DFT results

Compound  Space group  Case  Theory  Remark  Result
clean Cu(111)  -  HfCl4 adsorbed on a full inhibitor layer of pyridine (bound by pyridine → C5H4N* + ½ H2; 4.7 per nm²), in-plane cell area 1.48 nm², pressure of the gas 10 Pa  transition-state theory on rev-vdW-DF2//r2SCAN+rVV10  not checked against measurements; with estimated vibrations  log10 θeq of the intact molecule at 250 °C, neglecting reactions -10.2
α-gallium(III) nitride  -  point defect Feᵢ, charge-state-specific ground-state geometry  HSEsol  not checked against measurements  relaxation volume in charge state +3 with the Fermi level at the valence band maximum 14.2 Å3; charge-state +3 relaxation volume, Fermi level pinned to the conduction band edge 31.9 Å3; ∂E^f/∂ε_biax, (001) plane, tensile ε > 0, q = +3, EF = VBM -382 meV/%; strain derivative of the defect formation energy under uniaxial tension along [100], charge state +3, Fermi level at the VBM -128 meV/%
electron-induced loss of a singly charged chlorine cation from gas-phase Si₂Cl₆ leaving neutral Si(SiCl₃)Cl₂ and 2 free electrons  -  -  PBE0-D3(BJ)//ωB97X-D3(BJ)  not checked against measurements  thermodynamic threshold (T = 0 K) 17.46 eV
aq. reaction producing H₂O + SiH₂(OH)(OPH₂) from H₂O₂ + SiH₂(OH)(PH₂)  -  un-ionized molecules at 1 M in pure water, without explicit solvation  r2SCAN-D4/SMD//B3LYP-D4  checked against only a few measurements  G(products) − G(reactants) at 25 °C -383.6 kJ mol⁻¹
the reaction CH3CHCHN(CH3)CH3* → N(CH3)2* + CH3CHCH* on Ni/Si-terminated NiSi(111)  -  -  rev-vdW-DF2  this method missed its lab check  reaction barrier measured from the adsorbed reactant 0.90 eV; ETS relative to the gas-phase reactant -1.15 eV
loss of one H atom from adsorbed CH₂CCCHCHC to the Rh(211) surface, leaving CHCCCHCHC* and H*  -  -  rev-vdW-DF2  this method missed its lab check  reaction barrier measured from the adsorbed reactant 0.67 eV
reaction CFClI₂⁺(g, rearranged) → CFI₂(g) + Cl⁺(g)  -  -  ωB97M-V//ωB97X-D3(BJ)  not checked against measurements  ΔE_diss(0 K) 6.79 eV
Mo (molybdenum)  Im3̄m, #229  point defect Re_Mo  DFT-r2SCAN  -  defect relaxation volume (216-site supercell) -0.9 Å3; shortest defect–Mo distance 2.73 Å; QTAIM charge of the Re defect atom -0.83 e
2H-tungsten disulphide  P6₃/mmc, #194  point defect F_S  DD-RSH-CAM  this method missed its lab check on levels  ZPL of the conduction-band-to-defect transition (initial charge state +1) 0.98 eV; reorganization energy for electron capture by the q = +1 defect 0.51 eV; average phonon energy for electron capture in charge state +1 25 meV; lower-bound Huang-Rhys factor for capture of an electron by the defect with charge +1 20.6; classical electron capture barrier ΔEb (initial charge +1) 0.11 eV; peak emission energy Eem for electron capture at charge +1 (if radiative) 0.47 eV
bare Ru(0001)  -  reaction SiH3(NiPr2) → SiH3* + NiPr2* (SiH3(NiPr2) = (diisopropylamino)silane) at a full inhibitor layer of butanethiol (bound by BuSH → C4H9S* + ½ H2; 5.7 per nm²), less one molecule per cell,, 1.57 nm² cell, gas at 10 Pa  transition-state theory on rev-vdW-DF2//r2SCAN+rVV10  not checked against measurements; from a constrained structure, not a true saddle; the inhibitors move aside, over an unknown barrier; with estimated vibrations  log10(k/s⁻¹) from the adsorbed state at 250 °C -13.5
TiAlN₂  I4₁/amd, #141  point defect Ru_Al, ordered alloy  DFT-r2SCAN  not checked against measurements  dissolution energy of Ru with elemental bulk Ru and Al as reference states 3.11 eV
gas-phase reaction InMe2(NEt2) → InMe(NEt2) + Me  -  -  r2SCAN-D4//PBE0-D3(BJ)  not checked against measurements  ΔH_diss(298 K) of the bond 236.6 kJ mol⁻¹
the gas-phase dissociative electron attachment e⁻ + CoCl2(NH2) → CoCl2⁻ + NH2  -  -  r2SCAN-D4//ωB97X-D3(BJ)  not checked against measurements  thermodynamic threshold (T = 0 K) -0.59 eV
amorphous SiO₂ with 4.1×10¹⁴ OH/cm²  -  reaction O-H* + Hf(MeCp)2Me2 → O-Hf(MeCp)2Me* + CH4 (Hf(MeCp)2Me2 = dimethylbis(methylcyclopentadienyl)hafnium) at a full inhibitor layer of acetic acid (bound by AcOH + OH* → C2H3O2* + H2O; 3.4 per nm²), less one molecule per cell,, in-plane cell area 1.45 nm², pressure of the gas 10 Pa  transition-state theory on HSE06-D3(BJ)//r2SCAN+rVV10  not checked against measurements; an unconfirmed saddle; one patch of a glass that a learned potential made; the separated products may be too high; the slab has a lower form; with estimated vibrations  common logarithm of the net per-site reaction rate in s⁻¹ at 150 °C, competition from other reactions ignored -2.5; common logarithm of the net per-site reaction rate in s⁻¹ at 250 °C, competition from other reactions ignored -2.6; common logarithm of the net per-site reaction rate in s⁻¹ at 350 °C, competition from other reactions ignored -2.7
the gas-phase dissociative ionization e⁻ + BH2Et → BHEt + H⁺ + 2 e⁻  -  -  CCSD(T)//ωB97X-D3(BJ)  not checked against measurements  thermodynamic threshold (T = 0 K) 18.03 eV
clean (101̄0)-oriented AlN surface  -  Si atom (in SiH3; bonded to 3 H, and to N of the surface) of reacted SiH4 (split into SiH3 (on N) and H (on Al)), surface concentration Γ = 1.08 nm⁻²  PBEsol ΔSCF on r2SCAN+rVV10 geometries  its lab check passed, but had no case like this; other products may be lower  Si 2p3/2 BE (vs. E_vac of the adsorbate-free surface, one-point calibration to experiment) 106.22 eV
gaseous HfCl2(NH2)2  -  name: diamidodichlorohafnium  CCSD(T)//ωB97X-D3(BJ)  not checked against measurements  ionization energy without geometry relaxation 9.97 eV; AIE 9.24 eV; electron affinity E(optimized neutral) − E(optimized anion) 0.27 eV; vertical detachment energy of the anion 1.71 eV
SiC(ads) on Al₃Sc(111) with Al/Sc termination  -  -  rev-vdW-DF2  this method missed its lab check  formation energy referenced to gas-phase CH₄, SiH₄ and H₂ 1.83 eV
gaseous GaH3(AsH3)⁻  -  doublet, in loosely held pieces, anion of: (arsine)trihydridogallium  ωB97X-D3(BJ)  -  Hirshfeld atomic charge of Ga 0.02 e; Hirshfeld Nα − Nβ for the Ga atom 0.15
pair of neutral Sb and Tl atoms in vacuum  -  lowest unrestricted SCF solution located  scalar-relativistic r2SCAN  -  expectation value of S² at a separation of 0.9 Å 2.00; expectation value of S² at a separation of 1 Å 0.00; expectation value of S² at a separation of 1.1 Å 0.00; expectation value of S² at a separation of 1.2 Å 0.00; expectation value of S² at a separation of 1.3 Å 0.00; expectation value of S² at a separation of 1.4 Å 0.00
tetragonal hafnia  -  point defect Er_Hf  DFT-HSE06  this charge state isn't settled  dNN(Er–O) at q = +1 2.16 Å; Er off-site displacement, q = +1 0.09 Å; dNN(Er–O) at q = -1 2.22 Å; Er off-site displacement, q = -1 0.00 Å
amorphous Ga-Zn oxide (Ga:Zn = 1:5)  -  Ga atom (bonded to 4 O; 3.06 Å from the defect) at an O vacancy holding one H (charge -1; as H on metal; the missing O was bonded to 4 Zn; nearest metals Zn at 1.7 Å, Zn at 2.1 Å, Zn at 2.2 Å, Zn at 2.7 Å and Ga at 3.1 Å)  DFT-r2SCAN  not checked against measurements; a learned potential made the glass; it may ionize in a larger cell; metals trap two of the electrons, and in HSE06 such forms are almost never as stable as charge +1; without the cell's charged background, about 0.2 eV higher per unit of positive charge; with the core hole its sign may differ  Ga 1s binding energy shift in the initial-state approximation, relative to the Ga mean in the pristine film -0.38 eV; ΔEB(Ga 1s, initial state) with respect to the same site in the defect-free cell -0.06 eV
InGaZnO₄ in the amorphous state  -  O atom (bonded to 1 In and 3 Zn; 2.57 Å from the defect) at an O vacancy holding two H (charge 0; as two H on metals; the missing O was bonded to 2 In, 1 Ga and 1 Zn; nearest metals Ga at 2.1 Å, In at 2.2 Å, Zn at 2.3 Å, In at 2.5 Å and Zn at 3.2 Å)  DFT-r2SCAN  not checked against measurements; a learned potential made the glass; with the core hole its sign may differ  O 1s binding energy shift in the initial-state approximation, relative to the O mean in the pristine film 0.04 eV; ΔEB(O 1s, initial state) with respect to the same site in the defect-free cell 0.09 eV
2H-WS₂ (P63/mmc) with a substitutional P_S density of 3.7×10²⁰ cm⁻³ (1% of the S sublattice)  -  neutral dopants periodically arranged in the layered bulk, cell fixed to the undoped r2SCAN+rVV10 one, spin-orbit interaction omitted  r2SCAN on r2SCAN+rVV10 geometries  not checked against measurements  band velocity at the Fermi surface normalized to the undoped band's (corrected for the dopant array's band folding) 0.96; unfolded spectral weight at the Fermi level 84 %; P contribution to the band at the Fermi level 3.9 %; contribution of the replaced host atom to the band at the Fermi surface before doping 0.3 %